Calculated properties

With DFT (PBE), we obtain for Nb1 O6 Pb2 Ru1 (P4/mmm) (biaxially strained by +2% in the (001) plane, cell otherwise fixed) a D(E) averaged from about 0.2 eV below to about 0.2 eV above EF of 0.298 states/eV per atom, a spin polarization around the Fermi energy of -57.21 %, a largest atomic spin magnetic moment of 0.864 μ_B, a strain energy per atom of 12.13 meV atom⁻¹ and a mean biaxial stress (tension positive) of 7.362 GPa.
Calculations on Al3 Pt2 (P-3m1) (pressurized to 15 GPa) with WC yield a D(E) averaged from about 0.2 eV below to about 0.2 eV above EF of 0.164 states/eV per atom.
With DFT (PBE), we obtain for AgZn (R-3m) a D(E) averaged from about 0.2 eV below to about 0.2 eV above EF of 0.281 states/eV per atom.
Calculations on Co1 Ni1 Si4 (P4/mmm) (under biaxial strain of -1% in the (001) plane) with DFT (PBEsol) yield a D(E) averaged from about 0.2 eV below to about 0.2 eV above EF of 0.190 states/eV per atom, a strain energy per atom of 1.485 meV atom⁻¹ and a mean biaxial stress (tension positive) of -2.183 GPa.